DFT results

We ran r2SCAN+rVV10 on a chemically disordered alloy of Sn(S0.6295Te0.3705)2 (space group P-3m1, trigonal) and found that its energy of formation is -0.34 eV/atom.
When Se_Cd in CdSe4Zn3 (space group P-43m, cubic) is calculated with DD-RSH-CAM (remark: further charges may be stable), the transition level above valence band (+2/+1) is 0.49 eV, the transition level below conduction band (+2/+1) is 2.21 eV, the transition level above valence band (+1/0) is 0.88 eV, the transition level below conduction band (+1/0) is 1.82 eV, the transition level above valence band (0/-2) is 2.22 eV and the transition level below conduction band (0/-2) is 0.48 eV.